DFT results

DFT-r2SCAN run on Ti0.5V0.5Au4 in I4/m, random alloy finished: energy of formation = -0.2 eV/atom